DFT (r2SCAN) predicts that Ta2WMo (space group F-43m) has a bulk modulus of 249 GPa.
SOGGA predicts that barium aluminum niobate (space group Fm-3m) has a bulk modulus of 175 GPa.
HSE12s predicts that SrAl2S2Se2 (space group Cccm) has a bulk modulus of 36 GPa.
DFT (PBEsol) gives Sr4N2HCl (space group R-3m) a bulk modulus of 48 GPa.
DFT (PBEsol) predicts that CrRh₄CuGa₂ (space group P4/mmm) has a bulk modulus of 223 GPa.
hybrid DFT (HSE06) gives ordered In₀.₇₅Ga₀.₂₅As₀.₅Sb₀.₅ (space group C2/m) a bulk modulus of 60 GPa.
PET-OMAD-S+D3(BJ) (machine-learned potential) predicts that Al₃NP₂ (space group C222) has a bulk modulus of 114 GPa.
PET-MAD-S 1.6 (machine-learned potential) gives BeHg₃Te₄ (space group P-4m2) a bulk modulus of 43 GPa.